Crystal & System & Functional & Remark & Result \\
\hline
CCHC adsorbed on Si-terminated HfSi(210) (axes b < c < a) & - & rev-vdW-DF2 & this method missed its lab check & ΔE_f [CH₄(g)/H₂(g) reference] 4.08 eV \\
CH₂C(C)C(C)CH₂ on Ru(0001) & - & optB88-vdW//rev-vdW-DF2 & the same calculation in rev-vdW-DF2 missed its lab check & ΔE_f [CH₄(g)/H₂(g) reference] 5.50 eV \\
Mo(CO)₄ on Mo(111) & - & optB88-vdW//rev-vdW-DF2 & the same calculation in rev-vdW-DF2 missed its lab check & ΔE_form (ref. Mo(s), CH₄(g), H₂O(g), H₂(g)) 3.30 eV \\
N on O's site in amorphous In-Ga-Zn oxide (In:Ga:Zn = 1:2:1) & at an O site originally bonded to Ga at 1.84 Å, Zn at 1.92 Å, In at 2.10 Å, Fermi level at the conduction band minimum, against ½N2 and ½O2 & DD-PBE0 & a learned potential made the glass; not checked against measurements, and a related check on crystals missed; a single hole may be bound too weakly; one site in one model & E^f (q = 0) 4.45 eV \\
BOC(CF₃)(CHC(CF₃)(O)) on Ir(211) & - & optB88-vdW//rev-vdW-DF2 & the same calculation in rev-vdW-DF2 missed its lab check & formation energy with gas-phase BH₃, H₂O, CH₄, HF and H₂ molecules as reference 4.96 eV \\
atomic H adsorbed on Al/Ni-terminated NiAl(110) precovered with 12.8 Al per nm² & periodic surface cell of 0.94 square nanometres & r2SCAN+rVV10//rev-vdW-DF2 & the same calculation in rev-vdW-DF2 missed its lab check on clean surfaces & formation energy relative to H₂(g) -0.15 eV; E_ads − E_ads(clean surface), positive if weaker 0.30 eV \\
surface-bound CHCCHC on aluminum-terminated θ-CuAl₂(001) & - & optB88-vdW//rev-vdW-DF2 & the same calculation in rev-vdW-DF2 missed its lab check; the surface itself rearranges & ΔE_f [CH₄(g)/H₂(g) reference] 5.62 eV \\
CH3C(CH3)NCH adsorbed on Si-terminated CoSi2(111) & - & optB88-vdW//rev-vdW-DF2 & the same calculation in rev-vdW-DF2 missed its lab check & formation energy (gas-phase references: CH₄, NH₃, H₂) 3.49 eV \\
interstitial-type H defect near the boundary of non-crystalline HfO₂ on non-crystalline SiO₂ & distance to interface 2 = 2.5 Å, in a-SiO₂, CN(O) = 1 at q = +1, CN(Si) = 1 at q = -1, E_F - E_VBM(a-HfO₂) = 0, μ referenced to H₂ molecules & r2SCAN & one site in one model; includes a wider rearrangement of the stack; not checked against measurements & defect formation energy E_f for q = +1 -2.50 eV \\
Mo(cyclo[CCHCHCHCHCH]) adsorbed on Si-terminated tetragonal MoSi2(112) & - & rev-vdW-DF2 & this method missed its lab check & reaction energy of formation from solid molybdenum, gaseous CH₄ and gaseous H₂ 4.83 eV \\
an interstitial O2 molecule in amorphous InGaZnO4 of low density (5.24 g/cm³) & at a site beside a void where it rests at charge 0 as a triplet O2 molecule, with O bonded to no metal, and O bonded to no metal, Fermi level at the conduction band minimum, against O2 gas & DD-PBE0 & a learned potential made the glass; not checked against measurements, and a related check on crystals missed; without dispersion; one site in one model & E^f (q = 0) 0.16 eV; E^f (q = -1) -0.73 eV; E^f (q = -2) -1.53 eV \\
cyclo-CH₂CH₂CH₂CHCH₂CH₂CHCH adsorbed on the Al/Ir-terminated IrAl(110) surface & - & RPBE//rev-vdW-DF2 & the same calculation in rev-vdW-DF2 missed its lab check & ΔE_f [CH₄(g)/H₂(g) reference] 9.13 eV \\